DFT results

Compound	Space group	Case	Method	Mean density of states in a window of roughly ±0.4 eV centred on EF [states/eV per atom]
Sc4NiCu3	P4/mmm	neutral Ni-on-Cu antisite (site 2 of 2), 32-atom cell	LDA	0.812